* EuC$_{2}$ (europium carbide) in I4/mmm: PBEsol+U density of states within about 0.2 eV of the Fermi level 0.615 states/eV per atom, mean Fermi velocity 1.853 10⁵ m/s, spin polarisation near the Fermi level 84.15 %, largest spin moment on one atom 6.532 μB
* MgAgAl in Cmcm: DFT-r2SCAN density of states within about 0.2 eV of the Fermi level 0.273 states/eV per atom, Drude plasma energy (mean over directions) 6.288 eV, resistivity times mean free path, ρλ (mean over directions) 13.41 10⁻¹⁶ Ω m²
* BaCa$_{2}$MgO (barium calcium magnesium oxide) in P4/mmm, with the lattice vectors of BaSr$_{2}$MgO: DFT-HSE06 density of states within about 0.2 eV of the Fermi level 0.532 states/eV per atom
* PdAg2 in P-3m1: revTPSS density of states within about 0.2 eV of the Fermi level 0.400 states/eV per atom
* CsHg2 in Imma: AM05 density of states within about 0.2 eV of the Fermi level 0.652 states/eV per atom
* Zr-Co-Zn compound ZrCo$_{2}$Zn in Fm$\bar{3}$m: DFT-r2SCAN density of states within about 0.2 eV of the Fermi level 0.242 states/eV per atom, mean Fermi velocity 3.344 10⁵ m/s
* Cu-Al compound Cu$_{3}$Al$_{2}$ in I4/mmm: r²SCAN-L density of states within about 0.2 eV of the Fermi level 0.229 states/eV per atom
* Zr-Ru-Hg compound Zr$_{2}$RuHg in P4/mmm: DFT-HSE06 density of states within about 0.2 eV of the Fermi level 0.460 states/eV per atom, mean Fermi velocity 3.599 10⁵ m/s, shear modulus (Hill average) 51.57 GPa, Young's modulus (Hill average) 138.4 GPa, elastic constant C11 248.5 GPa, elastic constant C12 85.84 GPa
* ZrPtGe in P-62m: DFT-HSE06 density of states within about 0.2 eV of the Fermi level 0.302 states/eV per atom
* BCZr$_{2}$ in Pmma: HISS+SOC density of states within about 0.2 eV of the Fermi level 0.316 states/eV per atom
* NiF$_{3}$ (nickel fluoride) in Pm$\bar{3}$m: DFT-r2SCAN density of states within about 0.2 eV of the Fermi level 0.143 states/eV per atom, spin polarisation near the Fermi level 83.39 %, largest spin moment on one atom 1.051 μB, mean Fermi velocity 5.271 10⁵ m/s
* Nb-Ru compound Nb$_{3}$Ru in P4/mmm: DFT (LDA) density of states within about 0.2 eV of the Fermi level 0.693 states/eV per atom, mean Fermi velocity 4.512 10⁵ m/s
* CuAl6Ge2 in P-62m: DFT (LDA) density of states within about 0.2 eV of the Fermi level 0.380 states/eV per atom
* Nb-Ni compound Nb$_{2}$Ni in Fmmm: DFT-r2SCAN density of states within about 0.2 eV of the Fermi level 0.790 states/eV per atom, mean Fermi velocity 4.670 10⁵ m/s
* Zn-Ga compound ZnGa in R$\bar{3}$m: DFT-r2SCAN density of states within about 0.2 eV of the Fermi level 0.249 states/eV per atom, mean Fermi velocity 16.03 10⁵ m/s, Drude plasma energy (mean over directions) 10.74 eV, Drude plasma energy (in the basal plane) 11.71 eV, Drude plasma energy (along c) 8.463 eV, resistivity times mean free path, ρλ (mean over directions) 7.258 10⁻¹⁶ Ω m²
* Ta-Al compound TaAl$_{3}$ in Pm$\bar{3}$m: AM05 density of states within about 0.2 eV of the Fermi level 0.546 states/eV per atom, mean Fermi velocity 5.685 10⁵ m/s